First-principles data

When HCOOH on hydroxyl-covered monoclinic HfO2 (-111) with μ1-OH, bridging OH and H2O densities of 2.3, 2.3 and 2.3 nm⁻², respectively (coverage 0.76 per nm², reacted: split into CHO2 (on Hf) and H (on O), 1 O-H bond opened) is calculated with ωB97M-V//r2SCAN+rVV10 (remark: not checked against measurements; other products may be lower), the adsorption energy of the reacted state relative to the gas-phase molecule (negative if exothermic) is -1.66 eV.

We ran DD-PBE0 on the O-site N dopant in low-density a-InGaZnO4 (4.75 g/cc) (O site originally coordinated by two Ga (1.84, 2.02 Å), In (2.25 Å) and Zn (2.35 Å), E_F at the CBM, referenced to ½N2 and ½O2) (remark: a learned potential made the glass; not checked against measurements, and a related check on crystals missed; one site in one model) and found that its ΔE_f (charge +1) is 6.23 eV and its ΔE_f (charge -1) is 3.19 eV.

We ran harmonic transition-state theory on RPBE//rev-vdW-DF2 on the reaction CH3N(CH)NH2* → CH3NCH* + NH2* on Rh(111) and found that its log10(k_f/s⁻¹) at 200 °C is 11.6, its log10(k_f/s⁻¹) at 300 °C is 12.0, its log10(k_f/s⁻¹) at 400 °C is 12.2 and its log10 of the reverse rate coefficient in s⁻¹ per surface site at 300 °C, for unit coverages of the reacting species is -1.1.

When O vacancy close to the Si(001)/HfO2 interface (bottom Si(001)/a-HfO2 interface #2, 6.6 Å into the a-HfO2, site bonded to 3 Hf) is calculated with HSE (remark: one site in one model; one charge is only metastable; a lower structure may be missing; this method missed its lab check; includes rebonding), the configuration-coordinate difference ΔQ between the +2 and 0 charge states is 23.0 amu^½ Å.

We ran HSE06-D3//r2SCAN+rVV10 on the β-Si3N4(0001) surface bearing 6.0 OH and 6.0 NH per nm², with adsorbed BCl3 (undissociated, 0.67 molecules/nm²) (remark: not checked against measurements; the surface is metastable, as it has a lower form; a bond of the surface opens) and found that its adsorption energy E_ads (negative = exothermic) is -1.18 eV.

When a 6-atom Sb cluster on Ti(0001) (lowest form found, unreacted with the surface) is calculated with r2SCAN+rVV10 (remark: this method missed its lab check; a larger cell may hold a lower, longer shape; the slab's magnetism may be an artefact; a cluster fell apart in this method), the E_b/n relative to isolated adatoms (positive = attractive) is -0.14 eV and the mean adsorption energy per atom relative to free atoms (positive = exothermic) is 4.40 eV.

When the reaction MoO2Cl2 → MoO2Cl2* (between the inhibitors) at a full inhibitor layer of bis(dimethylamino)dimethylsilane (bound by SiMe2(NMe2)2 → SiC6H17N2* + ½ H2; 1.9 per nm²) on bare Ru(0001) slab (A = 1.57 nm² per cell) is calculated with rev-vdW-DF2//r2SCAN+rVV10 (remark: not checked against measurements; the adsorbed precursor is ionized, so this holds only at about one per cell; the inhibitors move aside, over an unknown barrier; the top may be a constrained point on the way into the layer), the reaction barrier from the adsorbed state is 0.18 eV.

We ran rev-vdW-DF2 on a substitutional bromine impurity on a host site 4.6 Å below the stepped (211) face of iridium and found that its height of Br relative to the top atomic plane of the clean surface is -4.29 Å, its Br displacement from the ideal lattice site is 0.30 Å, its distance from the bromine atom to its nearest iridium neighbor is 2.55 Å, its net charge on bromine (Bader partitioning) is 0.04 e and its maximum host-atom displacement is 0.10 Å.

When GeH4 adsorbed on amorphous SiO2 with 4.1 OH per nm² (coverage 0.69 per nm², intact) is calculated with r2SCAN+rVV10 (remark: one small patch, and a learned potential made the glass; the surface is metastable, as it has a lower form), the d_min(Ge_ads···O_surf), nonbonded is 3.29 Å and the largest Ge-H bond length change, adsorbed minus free molecule is 0.011 Å.

When a C atom (bonded to 3 H and C; one of 4 alike) of intact adsorbed SiH3(NiPr2) on clean NiSi(010) surface (indexed in Pnma with b as the shortest axis) (coverage = 0.89/nm2) is calculated with r2SCAN on r2SCAN+rVV10 geometries (remark: the thin slab distorts; the surface is metastable, as it has a lower form), the C Bader charge (ground state) is -0.03 e, the Q_Bader of C (final state, incl. core-hole charge) is -1.14 e, the ΔN_Bader of the adsorbate (core-hole state minus ground state, overestimates charge transfer) is 0.42 and the full span of initial-state C 1s XPS shifts within the set of like atoms (highest − lowest) is 0.25 eV.

When GaEt3 adsorbed on a free monolayer of MoS2 (undissociated, 0.72 molecules/nm²) is calculated with RPBE-D3//r2SCAN+rVV10 (remark: not checked against measurements), the adsorption energy E_ads (negative = exothermic) is -0.80 eV.

We ran rev-vdW-DF2//r2SCAN+rVV10 on the reaction La(CO)2* + 3 Cl* → La vacancy + LaCl3(CO)2(g) at a top La atom (originally bonded to 8 Cl) on LaCl3(10-10) (surface area of 1.96 nm² per cell) (remark: not checked against measurements; a state may be metastable) and found that its desorption energy of the etching product is 4.15 eV.